Simulation summary

Formula; Functional; Electrons' drift velocity at breakdown [10⁷ cm/s]
1.55 µm, 1×10¹⁵ cm⁻³ doped AlGaAs2 layer; PBE phonon scattering with HSE06-matched bands in an energy-diffusion equation; 0.541
InP with a dopant density of 2 × 10¹⁶ cm⁻³ over a thickness of 1.4 µm; PBE phonon scattering with HSE06-matched bands in an energy-diffusion equation; 0.545
1.25 µm, 1×10¹⁵ cm⁻³ doped AlGa3As3P layer; PBE phonon scattering with HSE06-matched bands in an energy-diffusion equation; 0.559
9 µm 4H-Al3GaN4 drift layer doped at 2×10¹⁵ cm⁻³; PBE electron-phonon scattering with PBE bands corrected to HSE06, in an energy-diffusion equation; 0.689
10 µm thick, 6×10¹⁶ cm⁻³ doped wurtzite AlN drift region; PBE electron-phonon scattering with PBE bands corrected to HSE06, in an energy-diffusion equation; 0.699
10-µm-thick layer of hexagonal (2H) carbon with a dopant density of 1 × 10^16 cm^-3; PBE electron-phonon scattering with PBE bands corrected to HSE06, in an energy-diffusion equation; 1.49
1.7 µm, 1×10¹⁵ cm⁻³ doped Ga2AsP layer; PBE phonon scattering with HSE06-matched bands in an energy-diffusion equation; 0.611
1.55 µm, 1×10¹⁵ cm⁻³ doped Al3GaSb4 layer; PBE phonon scattering with HSE06-matched bands in an energy-diffusion equation; 0.467